We ran HSE06 on Mg6ZnAl (Amm2) and found that its E<sub>f</sub> is 0.0 eV atom⁻¹. When tetragonal Nb<sub>3</sub>W<sub>2</sub>Al (P4/mmm) is calculated with r2SCAN, the room-temperature resistivity is 28 μΩ·cm. When tetragonal AgPd (P4/mmm) (periodic 3/3 multilayer) is calculated with HSE12s, the computed electronic band gap is 0.0 eV. We ran r2SCAN on orthorhombic AsInO<sub>3</sub> (Pna2<sub>1</sub>) and found that its conduction-band effective mass is 1.02 m₀. We ran HSE06 on monoclinic Sr<sub>2</sub>SiS<sub>4</sub> (P2<sub>1</sub>/m) and found that its mean atomic volume is 25 Å3/atom. We ran r2SCAN on HfTiAu (P4/nmm) and found that its mass per unit volume is 12.63 g/cc, its avg. NN distance r<sub>NN</sub> is 2.858 Å, its unit-cell edge length a is 3.151 Å, its c lattice constant is 11.21 Å and its average nearest-neighbor distance at the 13-coordinate Au site is 3.011 Å. When NbVF6 (I4/mmm) is calculated with BLYP, the E<sub>f</sub> is -3.1 eV atom⁻¹. When triclinic Ca<sub>2</sub>Bi<sub>2</sub>O<sub>7</sub> (P-1) is calculated with PBEsol (remark: doubtful), the static k value is 15. When lanthanum bismuth scandium oxide (LaBiSc2O6) (R3, rhombohedral) (at the lattice parameters of LaBiAl2O6) is calculated with HSE06 (remark: without LO-TO splitting), the highest Γ-point phonon frequency is 909 cm-1. We ran PBEsol on tetragonal Sr<sub>2</sub>RuAgSi<sub>2</sub> (P-4m2) and found that its C<sub>33</sub> is 19.07 GPa, its C<sub>44</sub> is 30.18 GPa, its free-carrier plasma energy averaged over all directions is 3.059 eV, its ab-plane unscreened plasma frequency is 3.097 eV, its ω<sub>p</sub> ∥ c is 2.980 eV and its ⟨ρλ⟩ (orientational average) is 22.40 10⁻¹⁶ Ω m². When rhombohedral Hf<sub>2</sub>NiAl<sub>3</sub> (R-3m) is calculated with MACE-MPA-0 (machine-learned potential), the E<sub>f</sub> is -0.5 eV atom⁻¹. We ran r2SCAN on monoclinic MgCu<sub>2</sub>SiSeTe<sub>3</sub> (Cm) (biaxially strained by +2.25% in the (001) plane) (remark: without LO-TO splitting) and found that its highest Γ-point phonon frequency is 360 cm-1. When trigonal ZrTiNbN<sub>3</sub> (P3m1) is calculated with r2SCAN, the E<sub>f</sub> is -1.6 eV atom⁻¹. We ran r2SCAN on ZrAuIn (F-43m) and found that its E<sub>f</sub> is -0.6 eV atom⁻¹. We ran AM05 on Sn3N4 (R-3m) and found that its lowest q = 0 optical phonon frequency ν<sub>opt</sub> (minus sign if imaginary) is -72.28 cm-1. When orthorhombic MgCa<sub>3</sub>O<sub>4</sub> (Pmmm) is calculated with PBEsol (remark: without LO-TO splitting), the highest Γ-point phonon frequency is 525 cm-1. We ran PET-OMat-S (machine-learned potential) on Ga7N2P2As3 (R3m) (remark: without LO-TO splitting) and found that its highest Γ-point phonon frequency is 557 cm-1. When hcp silver (P6<sub>3</sub>/mmc) ([11-20], [0001] shear strain component = +2.25%) is calculated with TPSS, the N(E) within ~0.2 eV of E<sub>F</sub> is 0.281 states/eV per atom and the mean Fermi speed is 13.44 10⁵ m/s. We ran PBEsol on Cu2HgGeS2Te2 (Fmm2) (+0.8% biaxial strain in the (010) plane) (remark: without LO-TO splitting) and found that its highest Γ-point phonon frequency is 298 cm-1. When β-aluminum titanate (+1% uniaxial deformation along [001]) is calculated with HSE06, the computed E<sub>g</sub>^dir is 5.030 eV. When rhombohedral Sr<sub>2</sub>SbBr (R-3m) is calculated with LDA (remark: doubtful: it includes the strain energy of another functional's geometry), the E<sub>f</sub> is -1.6 eV atom⁻¹. We ran PBEsol on Al4InP3Se3 (Pmm2) (on the lattice of Al4GaP3Se3) (remark: doubtful) and found that its average electronic part of the relative permittivity is 7.756 and its directionally averaged long-wavelength refractive index is 2.785. When tetragonal CaTl<sub>2</sub>SiSe<sub>4</sub> (I-42m) is calculated with PBEsol, the computed E<sub>g</sub>^dir is 0.655 eV. When orthorhombic ScAl<sub>2</sub>N<sub>3</sub> (Imm2) is calculated with r2SCAN, the directional harmonic mean hole mass ⟨1/m<sub>h</sub>*⟩⁻¹ is 2.138 m₀.